Computed values

[r²SCAN+rVV10] α-tin(100): surface energy = 0.7 J/m2 [experiment: Sn (I41/amd): mean surface energy = 0.685 J/m² (at the melting point)]
[r²SCAN] Mn6AlGe (C2/m), (100) surface: surface energy = 1.6 J/m2
[PBEsol] ThGe2 (Cmmm), (100) surface: surface energy = 1.2 J/m2
[r²SCAN+rVV10] AgNdSn(0001) (P63mc): surface energy = 1.3 J/m2
[r²SCAN+rVV10] Ba2Ga3Ge(012) (Fmmm): surface energy = 0.8 J/m2
[r²SCAN+rVV10] Ag16CuZn7Sn8Te8S24 (Cm), (100) surface: surface energy = 0.5 J/m2
[r²SCAN] Zn8In8SbP7S8 (P1), (2-14) surface: surface energy = 0.5 J/m2
[r²SCAN+rVV10] BABF(0001) (P-62c): surface energy = 0.8 J/m2
[r²SCAN+rVV10] SbTeU(001) (P4/nmm): surface energy = 0.5 J/m2
[r²SCAN+rVV10] hafnium trisulfide(001) (P21/m): surface energy = 0.2 J/m2
[r²SCAN+rVV10] O6Sn5(010) (P21/c) (remark: perhaps lowered by a distortion): surface energy = 0.5 J/m2
[r²SCAN] In3GaP4 (P-43m), (331) surface (remark: may be polar): surface energy = 0.9 J/m2
[PBEsol] OZr4(11-20) (R-3): surface energy = 2.0 J/m2
[r²SCAN] In2WO6 (P212121), (010) surface: surface energy = 1.2 J/m2
[r²SCAN] Pd4GaSi (Pmc21), (120) surface: surface energy = 1.6 J/m2
[r²SCAN] Cu2SeTe2(1-10) (P-1): surface energy = 0.1 J/m2